Calculated properties

| crystal | system | theory | remark | C_Q (e²qQ/h) of ¹¹⁵In [MHz] |
|---|---|---|---|---|
| amorphous indium-gallium oxide (2:1 In:Ga) | In atom (bonded to 6 O at 2.11 to 2.26 Å), sample 8, generated by quenching, no defect introduced | LAK on r²SCAN geometries | such values missed their lab check, which had only other elements; a learned potential made the glass | 112 |